Calculated properties

Q: What does LDA give for GaAlPAs [R3m] (uniaxial strain ε = -3% along [0001])?
A: The elastic strain energy is 8.888 meV atom⁻¹ and the uniaxial stress (+ tensile, − compressive) is -4.431 GPa.